1. freestanding (001)-oriented antipolar Pbca Hf0.5Zr0.5O2 thin film with a thickness of 6 cation layers, indexed on a 10.0 × 5.2 × 5.1 Å cell, Hf and Zr in alternate planes, bare, doped with 1 Ti for Hf per 53 Å² cell, dopants in the middle layers: PBEsol on r²SCAN+rVV10 geometries (remark: not checked against measurements) solution energy with chemical potentials set by rutile TiO2 and m-HfO2 0.418 eV per Ti, magnitude of the dopant-induced change in the vacuum potential step across the slab 0.02 eV